DFT results

trigonal InBN$_2$ [P3m1, trigonal], at 6 GPa by GW (G₀W₀@LDA) → calculated smallest direct gap 1.608 eV